DFT results

compound  space group  system  method  remark  result  expt.
IrRh₃  Pmmm  -  r²SCAN  -  electronic DOS in a window of about ±0.4 eV centered on the Fermi energy 1.190 states/eV per atom  -
HfSnS2Te2  P-3m1  I substituting for S, 1 in 8  OFR2  -  electronic DOS in a window of about ±0.4 eV centered on the Fermi energy 0.301 states/eV per atom  -
CaOF  C2/m  -  SevenNet-0 (machine-learned potential)  -  bulk modulus K 68 GPa  -
BeAg₂SnS₄(100) surface  I4̄  14.1 Å thick layer  HSE06  -  ionization potential 6.01 eV  -
InSb3S6  Cmc21  neutral Sb-on-In antisite, 40-atom cell  rVV10  -  mean outward relaxation of the nearest neighbours around the defect 0.056 Å; largest host-atom relaxation distance 0.644 Å  -
strontium hydride iodide (SrHI)  P4/nmm  2D sheet, thickness 1 layer  rVV10  -  ionization potential 6.64 eV  -
Ba₃Li₂ZnCd₃Ga₆  C2  -  r2SCAN+D4  -  electronic DOS in a window of about ±0.4 eV centered on the Fermi energy 0.504 states/eV per atom  -
MgZn7S4Se4  P3m1  neutral S vacancy (site 3 of 4), 48-atom cell, from the pure elements  HSE06  doubtful: it includes the strain energy of another functional's geometry  E_form 3.96 eV  -
MgAg2SiSSe3  Cm  -  PBEsol  -  CBM effective mass 0.14 mₑ  -
Y₅Co₂Si  Fmmm  Cu_Co (site 1 of 2), sublattice concentration 1/8  HSE06  -  electronic DOS in a window of about ±0.4 eV centered on the Fermi energy 0.677 states/eV per atom  -
SrAg₃Ga₂  P6/mmm  Srᵢ×, pure-element reservoirs, 36-atom supercell  PET-OMat-S (machine-learned potential)  -  E_form 1.99 eV  -
ordered CdSe₀.₁₂₅Te₀.₈₇₅  Fmm2  -  HSE06  -  theoretical maximum bandgap in the neighbourhood of the Fermi energy 1.458 eV; theoretical energy separation between the highest filled and lowest empty states 1.458 eV  -
La₂RhAs₂  P6₃/mmc  -  rev-vdW-DF2  -  electronic DOS in a window of about ±0.2 eV centered on the Fermi energy 0.683 states/eV per atom  -
NaLiH₂S₂  C2  Li_Na×, pure-element reservoirs, 24-atom supercell  PBEsol  -  E_form -0.10 eV  -
FeCo₃Ni₂(110) surface  C2/m  9.6 Å thick layer  HSE06  doubtful: the run may have ended in a false, metastable or unconverged electronic or spin state  net spin moment 1.77 μ_B/atom  -
praseodymium cuprate (Pr₂CuO₄)  I4/mmm  -  PBEsol  -  electronic DOS in a window of about ±0.2 eV centered on the Fermi energy 1.949 states/eV per atom; spin polarization ratio near the Fermi energy 96.42 %; maximum spin magnetic moment on a single atom 1.663 μB  ordered moment 0.4 μB (for Cu, neutron scattering)
Al₆N₂P₃As  Cm  Liᵢ×, pure-element reservoirs, 36-atom supercell  r2SCAN+D4  -  E_form 0.64 eV  -
andalusite (Al₂SiO₅)  -  As_Al (5-fold site), sublattice concentration 1/16  PBEsol  -  theoretical maximum bandgap in the neighbourhood of the Fermi energy 3.125 eV; theoretical energy separation between the highest filled and lowest empty states 3.125 eV  undoped Al2SiO5 (andalusite, Pnnm): band gap 9.2 eV (300 K, normal-incidence specular reflectance)
RhAu₈(110) surface  I4/mmm  12.1 Å thick layer  HSE06  doubtful: it includes the strain energy of another functional's geometry  specific surface energy 0.98 J m-2  -
Zn₃Cd₅SeTe₇  Pmm2  -  PBEsol  -  mh* (harmonic average over directions) 0.149 mₑ; median of the energy distribution of optical transitions 4.176 eV; mixing energy relative to Zn₈SeTe₇ and Cd₈SeTe₇ in the Pmm2 structure 9.118 meV per atom  -
cubic potassium tantalum oxide  -  Y_Ta, sublattice concentration 1/7  PET-OMat-S (machine-learned potential)  -  ΔE_sub 3.01 eV  -
MgMnTeSe  Pmm2  -  GW (G0W0@r2SCAN)  -  theoretical Eg 2.17 eV  -
ordered Cd₀.₅Hg₀.₅S(112̄0) surface  R3m  8.3 Å thick layer  SCAN  -  CBM depth below vacuum 4.64 eV  -
Y2Se2Te  Immm  -  PET-OMAD-S (machine-learned potential)  -  cell volume per atom 30.7 Å³ per atom  -
SrPt₂As₂(010) surface  P2₁/c  8.9 Å thick layer  PBEsol  doubtful: the cells may differ in a second way, such as a distortion that only some of them made, so their differences needn't come from the stated change  specific surface energy 0.77 J m-2  -
Ga₇P₄As₃  Cm  Mg_Ga (site 7 of 7), sublattice concentration 1/14  HSE06  -  theoretical maximum bandgap in the neighbourhood of the Fermi energy 1.773 eV; theoretical energy separation between the highest filled and lowest empty states 0.000 eV  -
LaCuAuGe₂(100) surface  I4̄m2  4.3 Å thick layer  r²SCAN  -  electronic DOS in a window of about ±0.2 eV centered on the Fermi energy 0.335 states/eV per atom  -
CaYPd6  P-6m2  neutral Ca-on-Pd antisite (site 2 of 2), 24-atom cell, from the pure elements  r²SCAN  -  E_form -0.09 eV  -
SnGe₃Si₂N₈  C2/m  V_Ge× (6-fold site), 28-atom supercell  PBEsol+D3(BJ)  doubtful: the moment doesn't fit the electron count, so bands are partly filled on this k-mesh  net spin magnetisation per cell 2.491 μB; maximum spin magnetic moment on a single atom 0.313 μB  -
Y₅Rh₂Ag  Fmmm  Cu_Ag, sublattice concentration 1/4  HSE12s  -  electronic DOS in a window of about ±0.4 eV centered on the Fermi energy 0.747 states/eV per atom  -
ordered AlP₀.₆Sb₀.₄  Imm2  -  PBEsol  -  cell volume per atom 23.6 Å³ per atom  -
Ag4Cd2SnPbTe8  Amm2  -  LDA  doubtful: it includes the strain energy of another functional's geometry  mixing energy relative to Ag₂CdSnTe₄ and Ag₂CdPbTe₄ in the I4̄2m structure 1.477 meV per atom  -